According to rev-vdW-DF2, Al(CH$_3$)Cl$_2$ on aluminum-terminated D0₂₃-structured ZrAl$_3$(110) (remark: this method missed its lab check) has an adsorption energy, with more negative values meaning stronger binding of -1.93 eV and a reaction energy to form it from solid aluminum and gaseous CH$_4$, HCl and H$_2$ of -3.46 eV.
At the ωB97X-D3(BJ) level, the saddle point for the gas-phase Ta(CH$_3$)$_3$Cl$_2$ + Cl → Ta(CH$_2$)(CH$_3$)$_2$Cl$_2$ + HCl abstraction reaction (doublet PES) shows an imaginary frequency ν‡ (absolute value) of 699 cm⁻¹, a length of the extra tantalum-chlorine bond connecting the two reaction partners of 3.17 Å, a MBO of the extra Ta–Cl bond between the two reactants of 0.24, a total Hirshfeld charge of the reactant 1 fragment of 0.14 e and a sum of atomic spin populations over the first reactant of 0.67.
At the PBE0-D3(BJ)/SMD//B3LYP-D4 level, the aqueous cleavage of the Si-O bond of Si(CH3)(OH)2-OSiH3 (a cluster model of a low-k organosilicate) by HF2⁻ (1 further explicit water, etchant at 1 mol/L, associative path) (remark: this method missed its lab check; the change with temperature is unreliable; with so few waters the barrier may be far off) shows a log10 of the pseudo-first-order Eyring rate constant per bond in s⁻¹ at 80 °C and 1 mol/L etchant of 2.6.
According to B3LYP-D4/C-PCM, the second intermediate in the aqueous cleavage of the Si-N bond of Si(NH2)F2-NHSiH3 (a cluster model of silicon nitride) by F⁻ with NH4⁺ (3 further explicit waters, etchant at 1 mol/L, its parts already together, associative path; at this point: adduct) has a d(Si–N) for the bond to the leaving group of 1.707 Å.